Relaxed structures from a DFT study of SiHCl3 adsorbed on GaN(0001), with OH on three in four of the top Ga atoms and H2O on the rest

They can include metastable forms and reference structures, such as a clean host or a free molecule. Learned potentials proposed many of the starting structures, and made any amorphous part.

A slab (Cl3Ga48H25N48O12Si), relaxed in r2SCAN+rVV10 with the first 57 atoms held:
137
Lattice="11.0056 0 0 -5.5028 9.5311 0 0 0 33" pbc="T T F"
H 1.828 0.011 5
H -0.904 1.588 5.001
H 1.827 3.166 5.001
H 7.331 3.188 5
H 4.599 4.765 5.001
H 7.33 6.343 5
H 1.828 6.365 5.001
H -0.904 7.942 5.001
H 1.827 9.52 5.001
N 7.339 0.003 6.021
N 4.586 1.588 5.954
N 10.085 1.588 6.021
N 1.836 3.18 6.021
N 7.339 3.174 6.02
N -0.917 4.766 5.954
N 4.582 4.765 6.021
N -3.667 6.357 6.02
N 1.836 6.351 6.021
N -0.921 7.942 6.021
N 4.586 7.942 5.954
N -3.667 9.528 6.02
Ga 3.708 0.068 6.604
Ga 0.917 1.588 6.64
Ga 6.341 1.589 6.604
Ga 3.708 3.109 6.604
Ga -1.795 3.245 6.604
Ga 0.839 4.766 6.604
Ga 6.42 4.765 6.64
Ga -1.795 6.286 6.604
Ga 3.708 6.422 6.604
Ga 0.917 7.942 6.64
Ga 6.342 7.943 6.604
Ga 3.708 9.463 6.603
N 3.668 0 8.56
N 9.171 0 8.56
N 0.917 1.589 8.56
N 6.42 1.589 8.56
N -1.834 3.177 8.56
N 3.668 3.177 8.56
N 0.917 4.766 8.56
N 6.42 4.766 8.56
N -1.834 6.354 8.56
N 3.668 6.354 8.56
N -4.586 7.943 8.56
N 0.917 7.943 8.56
Ga 1.834 0 9.198
Ga 7.337 0 9.198
Ga -0.917 1.589 9.198
Ga 4.586 1.589 9.198
Ga 1.834 3.177 9.198
Ga 7.337 3.177 9.198
Ga -0.917 4.766 9.198
Ga 4.586 4.766 9.198
Ga -3.668 6.354 9.198
Ga 1.834 6.354 9.198
Ga -0.917 7.943 9.198
Ga 4.586 7.943 9.198
N -0.913 1.602 11.132
N 1.836 3.173 11.143
N 7.337 3.164 11.144
N -0.917 4.775 11.141
N 4.586 4.77 11.142
N 7.339 6.341 11.133
N 1.828 6.357 11.142
N -0.912 7.941 11.145
N 4.585 7.955 11.135
N -3.667 9.525 11.13
N 4.589 1.592 11.154
N 1.823 9.528 11.151
Ga 9.168 0.021 11.772
Ga 0.918 1.576 11.777
Ga 6.418 1.584 11.826
Ga -1.831 3.191 11.792
Ga 3.67 3.178 11.786
Ga 0.913 4.765 11.787
Ga 6.427 4.753 11.782
Ga -1.838 6.358 11.803
Ga 3.664 6.369 11.764
Ga -4.579 7.931 11.767
Ga 0.914 7.939 11.818
Ga -1.835 9.528 11.789
N 9.178 0.04 13.706
N 0.931 1.566 13.708
N -1.828 3.202 13.726
N 6.42 4.734 13.715
N 0.921 4.755 13.734
N -1.854 6.36 13.748
N 3.675 6.389 13.709
N 6.423 7.919 13.698
N -1.844 9.529 13.72
N 6.412 1.573 13.802
N 3.668 3.199 13.754
N 0.916 7.923 13.772
Ga 1.821 3.163 14.305
Ga 4.597 4.793 14.282
Ga 4.598 7.982 14.266
Ga -0.9 1.623 14.362
Ga 4.558 1.579 14.392
Ga 7.358 3.167 14.403
Ga -0.916 4.781 14.403
Ga 1.848 6.336 14.389
Ga 7.318 6.339 14.383
Ga -0.937 7.947 14.399
Ga -3.669 9.507 14.368
Ga 1.857 9.508 14.406
O 4.203 1.626 16.206
O -0.62 1.8 16.171
O 1.855 2.857 16.226
O 7.643 3.339 16.215
O -0.686 5.08 16.198
O 4.587 5.08 16.197
O 2.19 6.094 16.186
O 6.965 6.221 16.199
O -1.026 8.199 16.213
O 4.673 8.231 16.187
O -3.964 9.364 16.188
O 2.259 9.398 16.2
H 2.658 2.273 16.411
H 3.706 5.54 16.406
H 5.399 5.654 16.39
H 5.539 8.735 16.382
H 3.857 8.756 16.432
H 1.004 2.379 16.455
H 7.372 5.395 16.513
H 4.257 0.719 16.551
H 9.582 2.127 16.597
H 1.443 5.644 16.61
H -3.306 8.768 16.575
H -1.262 4.524 16.733
H -0.955 7.347 16.665
H 1.56 8.971 16.711
H 7.042 2.818 16.762
H 4.252 3.522 18.323
Cl 6.292 1.536 18.848
Cl 3.016 1.055 19.205
Si 4.506 2.437 19.269
Cl 4.612 3.197 21.152

A slab (Cl3Ga48H25N48O12Si), relaxed in r2SCAN+rVV10 with the first 57 atoms held:
137
Lattice="11.0056 0 0 -5.5028 9.5311 0 0 0 33" pbc="T T F"
H 1.828 0.011 5
H -0.904 1.588 5.001
H 1.827 3.166 5.001
H 7.331 3.188 5
H 4.599 4.765 5.001
H 7.33 6.343 5
H 1.828 6.365 5.001
H -0.904 7.942 5.001
H 1.827 9.52 5.001
N 7.339 0.003 6.021
N 4.586 1.588 5.954
N 10.085 1.588 6.021
N 1.836 3.18 6.021
N 7.339 3.174 6.02
N -0.917 4.766 5.954
N 4.582 4.765 6.021
N -3.667 6.357 6.02
N 1.836 6.351 6.021
N -0.921 7.942 6.021
N 4.586 7.942 5.954
N -3.667 9.528 6.02
Ga 3.708 0.068 6.604
Ga 0.917 1.588 6.64
Ga 6.341 1.589 6.604
Ga 3.708 3.109 6.604
Ga -1.795 3.245 6.604
Ga 0.839 4.766 6.604
Ga 6.42 4.765 6.64
Ga -1.795 6.286 6.604
Ga 3.708 6.422 6.604
Ga 0.917 7.942 6.64
Ga 6.342 7.943 6.604
Ga 3.708 9.463 6.603
N 3.668 0 8.56
N 9.171 0 8.56
N 0.917 1.589 8.56
N 6.42 1.589 8.56
N -1.834 3.177 8.56
N 3.668 3.177 8.56
N 0.917 4.766 8.56
N 6.42 4.766 8.56
N -1.834 6.354 8.56
N 3.668 6.354 8.56
N -4.586 7.943 8.56
N 0.917 7.943 8.56
Ga 1.834 0 9.198
Ga 7.337 0 9.198
Ga -0.917 1.589 9.198
Ga 4.586 1.589 9.198
Ga 1.834 3.177 9.198
Ga 7.337 3.177 9.198
Ga -0.917 4.766 9.198
Ga 4.586 4.766 9.198
Ga -3.668 6.354 9.198
Ga 1.834 6.354 9.198
Ga -0.917 7.943 9.198
Ga 4.586 7.943 9.198
N -0.912 1.602 11.132
N 1.836 3.173 11.142
N 7.336 3.163 11.144
N -0.917 4.775 11.141
N 4.587 4.77 11.142
N 7.338 6.34 11.134
N 1.829 6.356 11.141
N -0.913 7.941 11.144
N 4.585 7.955 11.136
N -3.667 9.524 11.13
N 4.589 1.591 11.154
N 1.823 9.528 11.15
Ga 9.168 0.021 11.771
Ga 0.919 1.575 11.777
Ga 6.418 1.583 11.826
Ga -1.831 3.191 11.791
Ga 3.671 3.178 11.785
Ga 0.913 4.764 11.786
Ga 6.427 4.752 11.784
Ga -1.838 6.358 11.804
Ga 3.665 6.368 11.765
Ga -4.579 7.931 11.769
Ga 0.913 7.938 11.816
Ga -1.835 9.528 11.791
N 9.178 0.041 13.706
N 0.932 1.566 13.708
N -1.829 3.203 13.724
N 6.42 4.733 13.719
N 0.92 4.754 13.732
N -1.853 6.359 13.747
N 3.676 6.388 13.711
N 6.423 7.919 13.702
N -1.844 9.528 13.724
N 6.411 1.571 13.801
N 3.669 3.199 13.751
N 0.916 7.921 13.767
Ga 1.823 3.163 14.303
Ga 4.597 4.791 14.286
Ga 4.597 7.982 14.268
Ga -0.899 1.624 14.358
Ga 4.558 1.579 14.394
Ga 7.358 3.164 14.403
Ga -0.917 4.78 14.402
Ga 1.847 6.335 14.386
Ga 7.319 6.337 14.385
Ga -0.936 7.946 14.4
Ga -3.67 9.508 14.374
Ga 1.855 9.506 14.401
O 4.2 1.661 16.204
O -0.622 1.804 16.164
O 1.88 2.865 16.223
O 7.646 3.302 16.218
O -0.704 5.08 16.202
O 4.588 5.069 16.203
O 2.176 6.097 16.186
O 6.969 6.226 16.202
O -1.012 8.177 16.217
O 4.669 8.229 16.191
O -3.961 9.365 16.196
O 2.224 9.359 16.201
H 2.709 2.301 16.402
H 3.712 5.528 16.419
H 5.398 5.641 16.4
H 3.849 8.749 16.436
H 5.529 8.738 16.388
H 1.047 2.37 16.46
H 7.398 5.416 16.527
H 4.284 0.775 16.591
H 9.57 2.102 16.594
H 1.428 5.636 16.596
H -3.315 8.748 16.57
H 1.565 8.811 16.646
H -1.23 4.469 16.729
H -0.95 7.315 16.654
H 7.006 2.815 16.75
Cl 6.086 1.543 18.906
Cl 1.559 7.909 19.148
Cl 9.326 0.812 19.168
Si 7.451 0.285 19.736
H 7.346 0.364 21.196

A slab (Cl3Ga48H25N48O12Si), relaxed in r2SCAN+rVV10 with the first 57 atoms held:
137
Lattice="11.0056 0 0 -5.5028 9.5311 0 0 0 33" pbc="T T F"
H 1.828 0.011 5
H -0.904 1.588 5.001
H 1.827 3.166 5.001
H 7.331 3.188 5
H 4.599 4.765 5.001
H 7.33 6.343 5
H 1.828 6.365 5.001
H -0.904 7.942 5.001
H 1.827 9.52 5.001
N 7.339 0.003 6.021
N 4.586 1.588 5.954
N 10.085 1.588 6.021
N 1.836 3.18 6.021
N 7.339 3.174 6.02
N -0.917 4.766 5.954
N 4.582 4.765 6.021
N -3.667 6.357 6.02
N 1.836 6.351 6.021
N -0.921 7.942 6.021
N 4.586 7.942 5.954
N -3.667 9.528 6.02
Ga 3.708 0.068 6.604
Ga 0.917 1.588 6.64
Ga 6.341 1.589 6.604
Ga 3.708 3.109 6.604
Ga -1.795 3.245 6.604
Ga 0.839 4.766 6.604
Ga 6.42 4.765 6.64
Ga -1.795 6.286 6.604
Ga 3.708 6.422 6.604
Ga 0.917 7.942 6.64
Ga 6.342 7.943 6.604
Ga 3.708 9.463 6.603
N 3.668 0 8.56
N 9.171 0 8.56
N 0.917 1.589 8.56
N 6.42 1.589 8.56
N -1.834 3.177 8.56
N 3.668 3.177 8.56
N 0.917 4.766 8.56
N 6.42 4.766 8.56
N -1.834 6.354 8.56
N 3.668 6.354 8.56
N -4.586 7.943 8.56
N 0.917 7.943 8.56
Ga 1.834 0 9.198
Ga 7.337 0 9.198
Ga -0.917 1.589 9.198
Ga 4.586 1.589 9.198
Ga 1.834 3.177 9.198
Ga 7.337 3.177 9.198
Ga -0.917 4.766 9.198
Ga 4.586 4.766 9.198
Ga -3.668 6.354 9.198
Ga 1.834 6.354 9.198
Ga -0.917 7.943 9.198
Ga 4.586 7.943 9.198
N -0.919 1.605 11.139
N 1.838 3.172 11.135
N -0.92 4.76 11.143
N 4.582 4.775 11.14
N 7.343 6.342 11.133
N 1.826 6.358 11.141
N -0.911 7.944 11.138
N 4.587 7.95 11.135
N -3.666 9.528 11.126
N 4.598 1.589 11.152
N 7.329 3.17 11.159
N 1.829 9.53 11.153
Ga 3.669 0 11.785
Ga 9.174 0.015 11.777
Ga 0.918 1.578 11.771
Ga 6.423 1.579 11.836
Ga 3.673 3.175 11.776
Ga 9.163 3.187 11.814
Ga 0.913 4.76 11.78
Ga 6.415 4.767 11.787
Ga -1.825 6.354 11.789
Ga 3.66 6.37 11.775
Ga -4.576 7.934 11.764
Ga 0.912 7.942 11.812
N 3.665 0.001 13.714
N 9.196 0.023 13.708
N 0.929 1.571 13.695
N 3.676 3.186 13.723
N 0.917 4.747 13.718
N 6.395 4.774 13.73
N -1.819 6.353 13.72
N 3.659 6.391 13.724
N -4.566 7.922 13.692
N 6.427 1.565 13.831
N 9.142 3.192 13.781
N 0.911 7.933 13.761
Ga 1.833 3.161 14.292
Ga 4.567 4.79 14.31
Ga 4.619 7.964 14.292
Ga -0.897 1.602 14.366
Ga 4.556 1.576 14.398
Ga 7.305 3.198 14.399
Ga -0.912 4.775 14.411
Ga 1.824 6.346 14.376
Ga -3.647 6.355 14.355
Ga -0.932 7.951 14.385
Ga -3.663 9.518 14.364
Ga 1.884 9.485 14.429
O -0.482 1.776 16.138
O 4.212 5.038 16.149
O 2.448 9.088 16.136
O 4.19 1.76 16.198
O 1.867 2.895 16.204
O -0.7 5.053 16.212
O 1.985 6.048 16.2
O 7.362 6.121 16.186
O -1.129 8.196 16.193
O 4.84 8.15 16.186
O -3.851 9.356 16.188
O 7.112 3.622 16.253
H 3.226 5.434 16.339
H 6.787 1.485 16.441
H 1.04 2.357 16.416
H 2.712 2.362 16.401
H 7.218 4.645 16.393
H 5.704 8.651 16.389
H 1.21 5.54 16.503
H 4.009 8.624 16.479
H -3.083 8.885 16.546
H -2.801 6.41 16.563
H 4.352 0.944 16.698
H -0.668 7.54 16.729
H 9.825 1.814 16.805
H -0.984 4.316 16.767
H 1.796 9.042 16.85
H 4.616 4.561 16.904
Si 6.804 2.421 17.564
Cl 8.67 2.669 18.495
Cl 5.526 3.766 18.569
Cl 6.136 0.718 18.785

A slab (Cl3Ga48H25N48O12Si), relaxed in r2SCAN+rVV10 with the first 57 atoms held:
137
Lattice="11.0056 0 0 -5.5028 9.5311 0 0 0 33" pbc="T T F"
H 1.828 0.011 5
H -0.904 1.588 5.001
H 1.827 3.166 5.001
H 7.331 3.188 5
H 4.599 4.765 5.001
H 7.33 6.343 5
H 1.828 6.365 5.001
H -0.904 7.942 5.001
H 1.827 9.52 5.001
N 7.339 0.003 6.021
N 4.586 1.588 5.954
N 10.085 1.588 6.021
N 1.836 3.18 6.021
N 7.339 3.174 6.02
N -0.917 4.766 5.954
N 4.582 4.765 6.021
N -3.667 6.357 6.02
N 1.836 6.351 6.021
N -0.921 7.942 6.021
N 4.586 7.942 5.954
N -3.667 9.528 6.02
Ga 3.708 0.068 6.604
Ga 0.917 1.588 6.64
Ga 6.341 1.589 6.604
Ga 3.708 3.109 6.604
Ga -1.795 3.245 6.604
Ga 0.839 4.766 6.604
Ga 6.42 4.765 6.64
Ga -1.795 6.286 6.604
Ga 3.708 6.422 6.604
Ga 0.917 7.942 6.64
Ga 6.342 7.943 6.604
Ga 3.708 9.463 6.603
N 3.668 0 8.56
N 9.171 0 8.56
N 0.917 1.589 8.56
N 6.42 1.589 8.56
N -1.834 3.177 8.56
N 3.668 3.177 8.56
N 0.917 4.766 8.56
N 6.42 4.766 8.56
N -1.834 6.354 8.56
N 3.668 6.354 8.56
N -4.586 7.943 8.56
N 0.917 7.943 8.56
Ga 1.834 0 9.198
Ga 7.337 0 9.198
Ga -0.917 1.589 9.198
Ga 4.586 1.589 9.198
Ga 1.834 3.177 9.198
Ga 7.337 3.177 9.198
Ga -0.917 4.766 9.198
Ga 4.586 4.766 9.198
Ga -3.668 6.354 9.198
Ga 1.834 6.354 9.198
Ga -0.917 7.943 9.198
Ga 4.586 7.943 9.198
N -0.913 1.602 11.133
N 1.835 3.172 11.143
N 7.337 3.163 11.143
N -0.917 4.774 11.141
N 4.586 4.77 11.141
N 7.338 6.341 11.133
N 1.829 6.356 11.142
N -0.913 7.942 11.145
N 4.586 7.955 11.136
N -3.667 9.526 11.131
N 1.825 9.527 11.149
N 4.59 1.591 11.153
Ga 9.168 0.021 11.772
Ga 0.918 1.576 11.78
Ga 6.419 1.582 11.823
Ga -1.832 3.191 11.793
Ga 3.671 3.179 11.783
Ga 0.913 4.764 11.787
Ga 6.427 4.753 11.781
Ga -1.837 6.357 11.802
Ga 3.665 6.369 11.764
Ga -4.579 7.932 11.768
Ga 0.915 7.939 11.816
Ga -1.835 9.529 11.789
N 3.659 0 13.723
N 9.179 0.04 13.707
N 0.93 1.567 13.713
N -1.829 3.203 13.728
N 3.669 3.199 13.748
N 6.42 4.734 13.713
N 0.921 4.754 13.733
N -1.853 6.359 13.744
N 3.677 6.388 13.709
N 6.425 7.92 13.702
N 6.414 1.569 13.796
N 0.918 7.922 13.769
Ga 1.824 3.164 14.303
Ga 4.598 4.791 14.282
Ga 4.598 7.981 14.267
Ga -0.901 1.623 14.365
Ga 4.562 1.581 14.388
Ga 7.355 3.165 14.399
Ga -0.918 4.781 14.402
Ga 1.85 6.336 14.387
Ga 7.32 6.337 14.381
Ga -0.936 7.947 14.393
Ga -3.669 9.508 14.375
Ga 1.857 9.506 14.407
O 4.234 1.683 16.203
O -0.634 1.808 16.173
O 1.897 2.865 16.225
O 7.607 3.295 16.219
O -0.711 5.097 16.199
O 4.599 5.061 16.197
O 2.198 6.093 16.182
O 6.964 6.217 16.197
O -1.026 8.157 16.211
O 4.673 8.233 16.189
O -3.955 9.372 16.197
O 2.249 9.381 16.204
H 2.736 2.314 16.402
H 3.724 5.523 16.415
H 5.415 5.631 16.389
H 5.534 8.742 16.385
H 3.852 8.755 16.428
H 1.077 2.362 16.476
H 7.405 5.413 16.52
H 4.297 0.801 16.603
H 9.545 2.077 16.598
H 1.447 5.654 16.609
H -0.982 7.278 16.617
H -3.304 8.762 16.579
H 6.913 2.852 16.721
H -1.178 4.452 16.74
H 1.572 8.902 16.7
Cl 0.907 7.448 18.984
Cl -2.395 7.042 19.074
Cl 4.418 0.554 19.329
Si -0.834 8.123 19.791
H -0.769 7.976 21.249

A slab (Cl3Ga48H25N48O12Si), relaxed in r2SCAN+rVV10 with the first 57 atoms held:
137
Lattice="11.0056 0 0 -5.5028 9.5311 0 0 0 33" pbc="T T F"
H 1.828 0.011 5
H -0.904 1.588 5.001
H 1.827 3.166 5.001
H 7.331 3.188 5
H 4.599 4.765 5.001
H 7.33 6.343 5
H 1.828 6.365 5.001
H -0.904 7.942 5.001
H 1.827 9.52 5.001
N 7.339 0.003 6.021
N 4.586 1.588 5.954
N 10.085 1.588 6.021
N 1.836 3.18 6.021
N 7.339 3.174 6.02
N -0.917 4.766 5.954
N 4.582 4.765 6.021
N -3.667 6.357 6.02
N 1.836 6.351 6.021
N -0.921 7.942 6.021
N 4.586 7.942 5.954
N -3.667 9.528 6.02
Ga 3.708 0.068 6.604
Ga 0.917 1.588 6.64
Ga 6.341 1.589 6.604
Ga 3.708 3.109 6.604
Ga -1.795 3.245 6.604
Ga 0.839 4.766 6.604
Ga 6.42 4.765 6.64
Ga -1.795 6.286 6.604
Ga 3.708 6.422 6.604
Ga 0.917 7.942 6.64
Ga 6.342 7.943 6.604
Ga 3.708 9.463 6.603
N 3.668 0 8.56
N 9.171 0 8.56
N 0.917 1.589 8.56
N 6.42 1.589 8.56
N -1.834 3.177 8.56
N 3.668 3.177 8.56
N 0.917 4.766 8.56
N 6.42 4.766 8.56
N -1.834 6.354 8.56
N 3.668 6.354 8.56
N -4.586 7.943 8.56
N 0.917 7.943 8.56
Ga 1.834 0 9.198
Ga 7.337 0 9.198
Ga -0.917 1.589 9.198
Ga 4.586 1.589 9.198
Ga 1.834 3.177 9.198
Ga 7.337 3.177 9.198
Ga -0.917 4.766 9.198
Ga 4.586 4.766 9.198
Ga -3.668 6.354 9.198
Ga 1.834 6.354 9.198
Ga -0.917 7.943 9.198
Ga 4.586 7.943 9.198
N -0.914 1.595 11.138
N 4.591 1.597 11.149
N 1.837 3.173 11.144
N 7.338 3.163 11.149
N -0.914 4.767 11.14
N 4.587 4.775 11.14
N 7.335 6.341 11.13
N 1.83 6.356 11.142
N -0.918 7.943 11.138
N 4.583 7.958 11.136
N -3.666 9.528 11.134
N 1.828 9.525 11.152
Ga 3.675 0.004 11.782
Ga 9.169 0.014 11.798
Ga 0.916 1.58 11.778
Ga 6.418 1.577 11.819
Ga -1.828 3.183 11.796
Ga 3.674 3.186 11.785
Ga 0.916 4.765 11.788
Ga 6.424 4.755 11.781
Ga -1.838 6.352 11.786
Ga 3.668 6.375 11.778
Ga 0.907 7.937 11.807
Ga 6.419 7.932 11.768
N 3.674 0.018 13.719
N 9.168 0.037 13.74
N 0.93 1.571 13.721
N -1.824 3.189 13.74
N 3.678 3.209 13.741
N 6.42 4.741 13.721
N 0.922 4.752 13.74
N -1.848 6.347 13.716
N 3.677 6.397 13.716
N 6.427 7.924 13.696
N 6.414 1.565 13.792
N 0.891 7.92 13.751
Ga 1.838 3.168 14.308
Ga 4.593 4.806 14.306
Ga -3.66 9.508 14.293
Ga -0.902 1.606 14.399
Ga 4.574 1.6 14.413
Ga 7.348 3.166 14.363
Ga -0.921 4.783 14.399
Ga 1.844 6.343 14.367
Ga 7.337 6.345 14.367
Ga -0.951 7.941 14.382
Ga 4.604 7.987 14.373
Ga 1.835 9.494 14.407
O -0.494 1.847 16.178
O 4.156 1.804 16.183
O 1.935 2.933 16.216
O -0.81 5.139 16.197
O 4.678 5.156 16.21
O 2.122 6.341 16.193
O 7.02 6.288 16.187
O -1.325 8.053 16.178
O 4.893 8.168 16.178
O 1.975 9.225 16.228
O -3.651 9.26 16.209
H 2.823 2.407 16.398
H 5.551 5.668 16.381
H 1.933 8.263 16.402
H -2.818 8.714 16.409
H -4.487 8.757 16.436
H 1.125 2.42 16.483
H 3.896 5.697 16.475
Cl 7.448 3.135 16.561
H 7.638 5.682 16.617
H 1.386 5.898 16.64
H -1.202 7.186 16.595
H 4.176 8.664 16.597
H -0.893 4.339 16.728
H 9.768 1.784 16.791
H 4.685 1.366 16.878
H 6.531 0.266 17.312
O 5.927 0.643 18.032
Cl 8.675 0.989 19.243
Si 6.628 1.208 19.366
H 6.326 2.624 19.604
Cl 5.992 0.159 20.996

A slab (Cl3Ga48H25N48O12Si), relaxed in r2SCAN+rVV10 with the first 57 atoms held:
137
Lattice="11.0056 0 0 -5.5028 9.5311 0 0 0 33" pbc="T T F"
H 1.828 0.011 5
H -0.904 1.588 5.001
H 1.827 3.166 5.001
H 7.331 3.188 5
H 4.599 4.765 5.001
H 7.33 6.343 5
H 1.828 6.365 5.001
H -0.904 7.942 5.001
H 1.827 9.52 5.001
N 7.339 0.003 6.021
N 4.586 1.588 5.954
N 10.085 1.588 6.021
N 1.836 3.18 6.021
N 7.339 3.174 6.02
N -0.917 4.766 5.954
N 4.582 4.765 6.021
N -3.667 6.357 6.02
N 1.836 6.351 6.021
N -0.921 7.942 6.021
N 4.586 7.942 5.954
N -3.667 9.528 6.02
Ga 3.708 0.068 6.604
Ga 0.917 1.588 6.64
Ga 6.341 1.589 6.604
Ga 3.708 3.109 6.604
Ga -1.795 3.245 6.604
Ga 0.839 4.766 6.604
Ga 6.42 4.765 6.64
Ga -1.795 6.286 6.604
Ga 3.708 6.422 6.604
Ga 0.917 7.942 6.64
Ga 6.342 7.943 6.604
Ga 3.708 9.463 6.603
N 3.668 0 8.56
N 9.171 0 8.56
N 0.917 1.589 8.56
N 6.42 1.589 8.56
N -1.834 3.177 8.56
N 3.668 3.177 8.56
N 0.917 4.766 8.56
N 6.42 4.766 8.56
N -1.834 6.354 8.56
N 3.668 6.354 8.56
N -4.586 7.943 8.56
N 0.917 7.943 8.56
Ga 1.834 0 9.198
Ga 7.337 0 9.198
Ga -0.917 1.589 9.198
Ga 4.586 1.589 9.198
Ga 1.834 3.177 9.198
Ga 7.337 3.177 9.198
Ga -0.917 4.766 9.198
Ga 4.586 4.766 9.198
Ga -3.668 6.354 9.198
Ga 1.834 6.354 9.198
Ga -0.917 7.943 9.198
Ga 4.586 7.943 9.198
N -0.909 1.595 11.128
N 1.834 3.178 11.147
N 7.335 3.168 11.14
N -0.915 4.773 11.134
N 4.586 4.765 11.149
N 7.328 6.341 11.13
N 1.828 6.357 11.147
N -0.91 7.945 11.147
N 4.584 7.95 11.132
N -3.659 9.528 11.132
N 1.824 9.524 11.147
N 4.588 1.595 11.16
Ga 9.169 0.014 11.767
Ga 0.922 1.577 11.779
Ga 6.426 1.582 11.813
Ga -1.83 3.186 11.776
Ga 3.664 3.18 11.797
Ga 0.909 4.768 11.797
Ga 6.426 4.752 11.796
Ga -1.845 6.355 11.78
Ga 3.666 6.365 11.774
Ga -4.582 7.939 11.764
Ga 0.916 7.938 11.826
Ga -1.83 9.53 11.797
N 3.678 0.004 13.748
N 9.179 0.028 13.696
N 0.934 1.566 13.709
N -1.825 3.188 13.697
N 6.423 4.731 13.74
N 0.907 4.761 13.748
N -1.869 6.355 13.704
N 3.679 6.382 13.717
N -4.582 7.939 13.692
N 6.43 1.57 13.776
N 3.657 3.193 13.781
N 0.915 7.927 13.79
Ga -0.907 1.611 14.332
Ga 1.805 3.167 14.336
Ga 4.597 4.791 14.316
Ga 4.605 7.975 14.283
Ga 4.594 1.586 14.372
Ga 7.375 3.159 14.406
Ga -0.943 4.776 14.379
Ga 1.849 6.334 14.41
Ga 7.318 6.344 14.372
Ga -0.944 7.922 14.381
Ga -3.663 9.51 14.376
Ga 1.865 9.514 14.414
O -0.657 1.802 16.16
O 1.538 2.957 16.241
O 7.773 3.152 16.19
O -0.919 5.022 16.192
O 4.656 5.063 16.218
O 2.266 6.092 16.179
O 6.922 6.266 16.173
O -1.162 7.766 16.206
O 4.552 8.249 16.192
O -3.846 9.357 16.201
O 2.351 9.386 16.187
H 0.578 2.479 16.35
H 3.627 8.77 16.343
H 3.797 5.54 16.448
H 5.493 5.623 16.4
H -1.182 6.793 16.379
H 9.541 2.194 16.537
H 5.318 8.793 16.481
Cl 4.559 1.636 16.582
H 2.208 2.377 16.643
H -1.695 4.593 16.587
H -3.931 7.122 16.594
H -2.996 9.155 16.617
H 1.552 5.776 16.749
H 7.033 2.932 16.766
H 1.702 9.09 16.857
H -0.198 8.23 17.257
O 0.492 8.45 17.983
Cl 0.918 5.745 19.296
Si 0.317 7.709 19.398
Cl -1.656 7.7 19.944
H 1.119 8.378 20.426
